{"compound": "Zn4SeS3", "space_group": "P-43m", "system": "La on Zn's site, an ordered alloy", "method": "r²SCAN", "Q_Bader(La), q = +1 [e]": 1.89}